First-principles data

Compound, System, Method, Remark, Result
β-Si3N4(0001) with 6.0 NH2 and 6.0 NH per nm², "reaction N-H* + B(OEt)3 → N-B(OEt)2* + EtOH (first ligand exchange), 1.50 nm² cell", HSE06-D3(BJ)//r2SCAN+rVV10, not checked against measurements, "initial-state adsorption energy ΔE_ads (negative if energetically favourable) -0.78 eV; E(separated products) − E(separated reactants) -0.01 eV; overall reaction energy at the most favourable site found (isolated reactants → isolated products) -0.12 eV; net energy change for adsorption plus surface reaction, starting from separated reactants and excluding product desorption -0.45 eV; energy cost of releasing the product molecule from the surface into the gas phase 0.44 eV"
"hydroxylated α-cristobalite SiO2(101) (single silanols, 4.9 OH/nm²)", "reaction O-SiCl3* + H2 → O-SiHCl2* + HCl (co-reactant's ligand exchange; following O-H* + SiCl4 → O-SiCl3* + HCl; the grafted Si is bonded to one O of the surface), 1.63 nm² cell", HSE06-D3(BJ)//r2SCAN+rVV10 with a CCSD(T) cluster correction, not checked against measurements, "initial-state adsorption energy ΔE_ads (negative if energetically favourable) -0.08 eV; E(separated products) − E(separated reactants) 0.85 eV; net energy change for adsorption plus surface reaction, starting from separated reactants and excluding product desorption 0.63 eV; energy cost of releasing the product molecule from the surface into the gas phase 0.22 eV"
"Si(111), with one Br on each top Si atom", "etch step (*Si)3SiBr + H2O(g) → (*Si)3Si(OH) + HBr(g) (H2O replacing Br), 1.15 nm² cell", HSE06-D3(BJ)//r2SCAN+rVV10 with a ωB97M-V cluster correction, not checked against measurements, binding energy of the reactant to the surface (negative if bound) -0.14 eV; E(separated products) − E(separated reactants) 0.18 eV; energy of reaction from infinitely separated reactants to surface-bound products prior to desorption -0.13 eV; energy required to desorb the volatile reaction product 0.31 eV
amorphous Al2O3 with no adsorbates or capping groups, "etch step Cl2(g) → Cl (on 1 Al) + Cl (on 1 O), with the surface's Al-O formed (Cl2 breaking its Cl-Cl bond), 1.11 nm² cell", RPBE//r2SCAN+rVV10, not checked against measurements; one patch of a glass that a learned potential made, binding energy of the reactant to the surface (negative if bound) -0.31 eV; reaction energy from separated reactants to product 0.54 eV
(01-12) facet of InF3, "ligand transfer F* + AlCl3 → Cl* + AlFCl2, which hands Cl to a top In atom (originally bonded to 6 F), 1.17 nm² cell", r2SCAN+rVV10, not checked against measurements, "initial-state adsorption energy E_ads (negative values indicate binding) -2.53 eV; E_rxn, isolated reactants to isolated products -0.55 eV; energy change from the separated reactants to the products as adsorbed, desorption not included -2.04 eV; reaction energy of the product desorption step 1.49 eV"
hydroxylated wurtzite ZnO(0001) surface with a bridging OH density of 5.6 nm⁻², "reaction O-InMe(dmp)* + H2O → O-In(OH)(dmp)* + CH4 (co-reactant's ligand exchange; following O-H* + InMe2(dmp) → O-InMe(dmp)* + CH4; the grafted In is bonded to one O and one OH of the surface; dmp = 3-dimethylaminopropyl), 1.08 nm² cell", r2SCAN+rVV10, not checked against measurements; the polar slab has an unscreened field; the reference surface relaxed to a lower form, "binding energy before reaction (negative if bound) -1.09 eV; reaction energy from separated reactants to separated products, best site found -0.88 eV"
CoCl2(10-14) plus one CoCl2 unit, "ligand transfer Cl* + HCOOH → HCOO* + HCl, which hands HCOO to the added Co atom (originally bonded to 4 Cl), 1.49 nm² cell", RPBE//r2SCAN+rVV10, not checked against measurements, "initial-state adsorption energy E_ads (negative values indicate binding) -0.63 eV; E_rxn, isolated reactants to isolated products 0.40 eV; energy change from the separated reactants to the products as adsorbed, desorption not included 0.52 eV; reaction energy of the product desorption step -0.12 eV; overall reaction energy for the lowest-energy surface structure found, separated reactants to separated products 0.11 eV"
"zinc-blende ZnS(110), with one H2S for each top Zn, a third of them split into SH and H", "reaction S-H* + AlMe3 → S-AlMe2* + CH4 (first ligand exchange), 1.22 nm² cell", ωB97M-V//r2SCAN+rVV10, not checked against measurements; the reference surface relaxed to a lower form, "binding energy before reaction (negative if bound) -1.00 eV; energy of reaction between isolated reactants and isolated products -2.57 eV; E_rxn with the gaseous product still adsorbed, relative to the separated reactants -2.77 eV; E_des (product) 0.20 eV"